First-principles data

We ran optB88-vdW//rev-vdW-DF2 on AlCl adsorbates on η2-CuAl(001) with Al/Cu termination, b < c < a axis convention (surface cell area 1.23 nm²) (remark: not checked against measurements) and found that its mean adsorption energy per adsorbate (negative if bound) (6.5 per nm²) is -1.98 eV and its mean adsorption energy per adsorbate (negative if bound) (8.1 per nm²) is -1.92 eV.